{"formula": "TaTi₃Te₈", "sg": "P-3m1, no. 164", "xc": "DFT (LDA)", "E_form [eV per atom]": -0.6}
{"formula": "AuCuBr₂", "sg": "P3m1, no. 156", "xc": "DFT-PBE", "cell volume per atom [Å3/atom]": 27}